Computed values

Compound; Symmetry; Theory; VBM-referenced center of mass of the occupied Hg 5d partial DOS [eV]; I 5p electron count per atom (filled states); VBM-referenced center of mass of the occupied I 5p partial DOS [eV]
HgPbRb2I6; #1; r2SCAN+rVV10; -6.33; 5.5; -1.31